{"formula": "α-Al2O3", "sg": "R-3c", "case": "interstitial Pt, charge +1, spin 1/2, about C1 symmetry, nucleus: O with 3 Al at 1.84 to 2.06 Å and 1 Pt at 2.05 Å, 2.05 Å from the atom with the most spin", "xc": "HSE06", "isotropic ¹⁷O HFCC [MHz]": -41.6, "A_dip(¹⁷O) (A∥ = A_iso + 2A_dip) [MHz]": -16.5, "CQ(¹⁷O) [MHz]": -3.29, "asymmetry parameter of the electric-field-gradient (EFG) tensor": 0.64, "net spin within the atom's Voronoi cell [electrons]": 0.093, "s-projected spin magnetization within the atom's PAW sphere [electrons]": 0.005}
{"formula": "β-Ga₂O₃", "case": "complex of Zn incorporated on the Ga sublattice and an O vacancy, charge 0, spin 1/2, on the O site with 3 Ga at a mean 1.91 Å and the Ga site with 6 O at a mean 2.00 Å, about C1 symmetry, nucleus: O with 3 Ga at 1.84 to 1.95 Å, 1.84 Å from the atom with the most spin", "xc": "r2SCAN on HSE06 geometries", "remark": "this charge is never the stable one; in a test radical the isotropic part was over 25% off the all-electron value", "isotropic ¹⁷O HFCC [MHz]": -48.2, "A_dip(¹⁷O) (A∥ = A_iso + 2A_dip) [MHz]": -9.77}
{"formula": "ordered Hf₀.₅Zr₀.₅O₂", "sg": "Pc, no. 7", "case": "complex of F incorporated on the O sublattice and La incorporated on the Zr sublattice, polar orthorhombic phase, Hf and Zr in alternate (001) planes, charge -1, spin 1/2, on the O site with 1 Hf and 2 Zr at a mean 2.11 Å, about C1 symmetry, nucleus: O with 2 Zr at 2.01 to 2.21 Å and 1 Hf at 2.08 Å, 2.21 Å from the atom with the most spin", "xc": "r2SCAN on HSE06 geometries", "remark": "this charge is never the stable one; in a test radical the isotropic part was over 25% off the all-electron value", "isotropic ¹⁷O HFCC [MHz]": -8.02, "A_dip(¹⁷O) (A∥ = A_iso + 2A_dip) [MHz]": -3.17}
{"formula": "ferroelectric orthorhombic HfO₂", "case": "W incorporated on the Hf sublattice, charge -3, spin 1/2, about C1 symmetry, nucleus: O with 3 Hf at 2.03 to 2.15 Å, 3.11 Å from the atom with the most spin", "xc": "r2SCAN on HSE06 geometries", "remark": "the electron may be partly the host's own; in a test radical the isotropic part was over 25% off the all-electron value", "isotropic ¹⁷O HFCC [MHz]": -16.0, "A_dip(¹⁷O) (A∥ = A_iso + 2A_dip) [MHz]": -3.61}
{"formula": "MgO", "sg": "Fm-3m", "case": "Al on Mg's site next to Sc on Mg's site, charge +1, spin 1/2, about C2v symmetry, nucleus: O with 1 Al at 1.93 Å, 4 Mg at 2.05 to 2.35 Å and 1 Sc at 2.20 Å, 2.2 Å from the atom with the most spin, mean of 2 alike", "xc": "PBEsol on HSE06 geometries", "isotropic ¹⁷O HFCC [MHz]": -33.6, "A_dip(¹⁷O) (A∥ = A_iso + 2A_dip) [MHz]": -1.92, "CQ(¹⁷O) [MHz]": -1.22, "net spin within the atom's Voronoi cell [electrons]": 0.025}
{"formula": "rutile GeO2", "sg": "P42/mnm", "case": "N on O's site next to N on O's site, charge 0, spin 1, about C2h symmetry, nucleus: O with 3 Ge at 1.88 to 1.90 Å, 2.69 Å from the atom with the most spin, mean of 4 alike", "xc": "DD-PBE0 on HSE06 geometries", "isotropic ¹⁷O HFCC [MHz]": -0.83, "A_dip(¹⁷O) (A∥ = A_iso + 2A_dip) [MHz]": -1.16, "CQ(¹⁷O) [MHz]": 7.82, "net spin within the atom's Voronoi cell [electrons]": 0.011}
{"formula": "hexagonal La₂O₃", "case": "complex of Hf incorporated on the La sublattice and interstitial O, charge 0, spin 1/2, about Cs symmetry, nucleus: O with 1 O at 2.13 Å and 5 La at 2.42 to 2.97 Å, with the most spin", "xc": "DD-PBE0 on HSE06 geometries", "remark": "this charge is never the stable one", "isotropic ¹⁷O HFCC [MHz]": -98.3, "A_dip(¹⁷O) (A∥ = A_iso + 2A_dip) [MHz]": -76.2, "CQ(¹⁷O) [MHz]": -7.77, "net spin within the atom's Voronoi cell [electrons]": 0.491}
{"formula": "HfSiO₄", "sg": "I4₁/amd, no. 141", "case": "complex of B incorporated on the Si sublattice and a H interstitial defect, charge +1, spin 1/2, about C1 symmetry, nucleus: O with 1 Si at 1.63 Å and 2 Hf at 2.09 to 2.33 Å, 2.87 Å from the atom with the most spin", "xc": "DD-PBE0 on HSE06 geometries", "isotropic ¹⁷O HFCC [MHz]": -3.53, "A_dip(¹⁷O) (A∥ = A_iso + 2A_dip) [MHz]": -3.17, "net spin within the atom's Voronoi cell [electrons]": 0.016}
{"formula": "monoclinic ZrO2", "sg": "P21/c", "case": "La on Zr's site next to Nb on Zr's site, charge -1, spin 1/2, about C1 symmetry, nucleus: O with 3 Zr at 2.08 to 2.35 Å, 1 Nb at 2.25 Å and 1 O at 2.39 Å, 2.25 Å from the atom with the most spin", "xc": "PBEsol on HSE06 geometries", "isotropic ¹⁷O HFCC [MHz]": 0.49, "A_dip(¹⁷O) (A∥ = A_iso + 2A_dip) [MHz]": -3.04, "net spin within the atom's Voronoi cell [electrons]": 0.030}
{"formula": "α-quartz SiO2", "sg": "P3221", "case": "S on O's site next to interstitial O, charge +1, spin 1/2, about C1 symmetry, nucleus: O with 2 Si at 1.61 to 1.62 Å, 2.98 Å from the atom with the most spin", "xc": "DD-PBE0 on HSE06 geometries", "isotropic ¹⁷O HFCC [MHz]": -6.06, "A_dip(¹⁷O) (A∥ = A_iso + 2A_dip) [MHz]": -2.55, "CQ(¹⁷O) [MHz]": -5.43, "net spin within the atom's Voronoi cell [electrons]": 0.015}
{"formula": "rutile TiO2", "sg": "P42/mnm", "case": "vanadium (V, which isn't a vacancy) on Ti's site, charge -1, spin 1, about D2h symmetry, nucleus: O with 2 Ti at 1.91 to 1.93 Å and 1 V at 2.00 Å, 2.0 Å from the atom with the most spin, mean of 2 alike", "xc": "r2SCAN on HSE06 geometries", "remark": "in a test radical the isotropic part was over 25% off the all-electron value", "isotropic ¹⁷O HFCC [MHz]": 1.91, "A_dip(¹⁷O) (A∥ = A_iso + 2A_dip) [MHz]": 1.16}
{"formula": "Si2N2O", "sg": "Cmc21", "case": "Al on Si's site next to B on Si's site, charge -1, spin 1/2, about C1 symmetry, nucleus: O with 1 B at 1.46 Å and 1 Si at 1.61 Å, 2.42 Å from the atom with the most spin", "xc": "DD-PBE0 on HSE06 geometries", "isotropic ¹⁷O HFCC [MHz]": -26.4, "A_dip(¹⁷O) (A∥ = A_iso + 2A_dip) [MHz]": -6.00, "CQ(¹⁷O) [MHz]": -6.61, "net spin within the atom's Voronoi cell [electrons]": 0.034}